compound & case & functional & remark & ⁷¹Ga quadrupolar coupling constant C_Q [MHz] & asymmetry parameter η of the electric field gradient tensor \\
\hline
InGaZnO$_{4}$ in a low-density amorphous state at 5.24 g/cm³ & Ga atom (bonded to 4 O; 3.37 Å from the defect) at an O vacancy (charge 0; the missing O was bonded to 2 In and 2 Zn; nearest metals In at 1.7 Å, Zn at 1.9 Å, In at 2.1 Å, Zn at 2.1 Å and Ga at 3.4 Å) & r2SCAN & such values missed their lab check; a learned potential made the glass & 23.5 & 0.13 \\